Computed values

| Formula | Case | Method | DMFT band gap in the paramagnetic phase [eV] | Maximum persistent local magnetic moment along one axis in the paramagnetic state (DMFT) [μ_B] | Largest instantaneous local magnetic moment along one axis from DMFT [μ_B] |
|---|---|---|---|---|---|
| johannsenite (CaMnSi₂O₆) | double counting: following, bands: pbesol, kelvin: 600 | PBEsol+DMFT at 600 K, paramagnetic | 4.7 | 4.85 | 4.87 |